crystal, symmetry, functional, remark, formation energy from the elements [eV atom⁻¹]
V2MoO6, P42/mnm, r²SCAN, doubtful: it includes the strain energy of another functional's geometry, -2.4
Bi2 Sb4 Se1 Te8, Cm, PBEsol+D3, doubtful: it includes the strain energy of another functional's geometry, -0.2